Calculated properties

GeSi4C2 (Cm) by rMS-RPBEl -> density of states within about 0.4 eV of the Fermi level 0.171 states/eV per atom
Ge2MnTe4 (R-3m), bismuth substituting for manganese (Bi_Mn), substitution level 1/4 by r²SCAN -> density of states within about 0.4 eV of the Fermi level 0.390 states/eV per atom, spin polarisation near the Fermi level 39.88 %, net spin moment of the cell 10.55 μB, largest spin moment on one atom 4.097 μB